Within HSE06 on r²SCAN geometries, an In atom (bonded to 5 O and 1 H; to 6 O without the defect; 2.20 Å from the defect) at an O vacancy holding two H (charge +2; as one H on metal and a hydroxyl; the missing O was bonded to 1 In and 2 Ga; nearest metals Ga at 1.7 Å, In at 2.2 Å, Ga at 2.5 Å, Zn at 3.0 Å and Ga at 3.5 Å) in low-density a-InGaZnO₄ (ρ = 5.53 g/cm³) (remark: such values missed their lab check, which had only other elements; a learned potential made the glass) is found to have a ¹¹⁵In quadrupole coupling C_Q (eQV_zz/h) of -229 MHz.